Task: estimate the PET-OMAD-S (machine-learned potential) result for Cu4YAs2 [P4_2/mnm].
Answer: volume 15.0 Å^3/atom

Task: estimate the PBEsol result for Al2AgSrSi [Imm2].
Answer: volume 20.2 Å^3/atom

Q: What does LDA give for Ir2Zr2Ca [Fmmm]?
A: The volume is 21.3 Å^3/atom.

Task: estimate the PBEsol result for MoW6 [I4/mmm].
Answer: volume 15.6 Å^3/atom